Calculated properties

PW6B95-D3(BJ)//ωB97X-D3(BJ) gives the gas-phase ligand exchange SiF2(CH3)2 + Al(CH3)3 → SiF(CH3)3 + Al(CH3)2F (remark: not checked against measurements) a reaction enthalpy at 298 K of -41.5 kJ/mol.
HISS gives interstitial hydrogen in amorphous indium gallium magnesium oxide (In:Ga:Mg = 1:1:1) (154-atom sample no. 5, Fermi level at the conduction band minimum, against ½H2) (remark: a learned potential made the glass; not checked against measurements) a formation energy at the most stable site (charge +1) of -0.91 eV, a formation energy at the most stable site (charge -1, counting only the hydride at -1) of 0.10 eV and a formation energy at the most stable site (charge -1, as a hydroxyl beside two trapped electrons) of -0.47 eV.
r²SCAN on HSE06 geometries predicts that Cd_Si in 4H-silicon carbide (4H polytype, charge +1, spin 3/2, on the hexagonal site of Si, about C3v symmetry, nucleus: C with 4 Si at 1.88 to 1.89 Å, 2.88 Å from the atom with the most spin, mean of 3 alike, the higher in isotropic coupling's size of 2 such) has a net spin on the atom (in its Voronoi cell) of 0.047 electrons.
rev-vdW-DF2 gives the Al(CH₃)₃ adsorbate on the RhAl(110) slab with mixed Al–Rh termination and a pre-existing adlayer of 3.0 PF₃ units per nm² (1.01 nm² cell) (remark: a rough estimate, and no saddle) an energy to press the molecule through the layer, relative to the gas of 0.11 eV.
r²SCAN+rVV10 gives ferroelectric t-PbZr₀.₅Ti₀.₅O₃(001) (P4mm) between (001)-oriented rhodium plates with no voltage across them (16 cation planes thick, ending in (Zr,Ti)O2 below and PbO above, ordered alloy, fcc Rh strained to fit the film, single domain, polarized away from the top interface) (remark: not checked against measurements; the electrode is strained by up to 6.0%; an interface reacted) an out-of-plane polarization in the film's middle as a share of the bulk's of 97 %.
PBEsol on HSE06 geometries gives the (Sn_Hf–Al_Hf) defect complex in monoclinic hafnium oxide (charge 0, spin 1/2, about C1 symmetry, nucleus: O with 1 Al at 1.85 Å and 2 Hf at 2.04 to 2.13 Å, 2.64 Å from the atom with the most spin) (remark: a lower, rearranged state exists) an isotropic ¹⁷O hyperfine coupling a of -6.49 MHz, an axial ¹⁷O hyperfine coupling b (A∥ = a + 2b) of -12.4 MHz, a quadrupole coupling eQVzz/h of ¹⁷O of -0.84 MHz and a net spin on the atom (in its Voronoi cell) of 0.079 electrons.
r2SCAN predicts that In at the Σ7 (321)[1̄11] STGB of bcc Mo (one solute atom per 0.93 nm²) (remark: only its sign was checked against measurements) has a Rice-Wang change in the work of separation per solute atom (negative if embrittling) (solute at its most stable site on either fracture surface) of -1.57 eV and a change in the work of separation per area (solute at its most stable site on either fracture surface) of -0.27 J/m².
ωB97M-V/SMD//B3LYP-D4 predicts that the first intermediate in the aqueous cleavage of the Si-O bond of SiF3-OTi(OH)3 (a cluster model of a silicate of Ti) by OH⁻ (3 further explicit waters, etchant at 1 mol/L, associative path; at this point: adduct) has a Si-O Wiberg bond order (bond to the leaving group) of 0.70, an intrinsic atomic orbital charge on the central Si of 1.98 e and an intrinsic atomic orbital charge on the leaving O of -0.89 e.
HSE06 predicts that Si on Ga's site with added H near the interface of Al2SiO5 on GaN(0001) (3.5 Å into the GaN from interface 1, the Ga face, (0001), of GaN against Al2SiO5) (remark: one site in one model; the passivant doesn't stay bonded at the defect; not checked against measurements) has a binding energy (positive if bound) relative to a free H atom (charge +1 before and after) of -0.78 eV, a binding energy (positive if bound) relative to a free H atom (Fermi level at the VBM of GaN) of 2.75 eV and a binding energy (positive if bound) relative to a free H atom (Fermi level at mid-gap of GaN) of 1.15 eV.
HISS predicts that interstitial O near the β-Ga₂O₃(2̄01)/a-Al₂O₃ interface (0.7 Å into the β-Ga2O3 from interface 1, bonded to 3 Ga at charge +1, bonded to 3 Ga at charge -2, Fermi level at the VBM of β-Ga2O3, against O2 molecules) (remark: one site in one model; not converged with the cell's size; its depth differs with its charge; not checked against measurements) has a formation energy (charge -2) of 9.98 eV.
HSE06 gives Al on Zr's site next to F on O's site in HfZrO4 [Pc] (polar orthorhombic phase, Hf and Zr in alternate (001) planes, charge -1, spin 1/2, on the O site with 1 Hf and 2 Zr at a mean 2.11 Å, about C1 symmetry, nucleus: Hf with 7 O at 2.05 to 2.25 Å, 3.44 Å from the atom with the most spin) (remark: hardly checked against measurements for such a metal; the isotropic part lacks core polarization) a principal ¹⁷⁷Hf hyperfine value (smallest in size) of 29.1 MHz, a principal ¹⁷⁷Hf hyperfine value (middle in size) of 31.1 MHz and a principal ¹⁷⁷Hf hyperfine value (largest in size) of 31.5 MHz.
r²SCAN on r²SCAN+rVV10 geometries predicts that the adsorbed product of the step N-H* + Zr(NMe2)4 → N-Zr(NMe2)3* + HNMe2 on TiN(111), with a full layer of NH in the places of the next N (coverage 1.08 per nm²) (remark: an idealized termination; the product may have lower forms) has a work function with the adsorbate of 3.41 eV.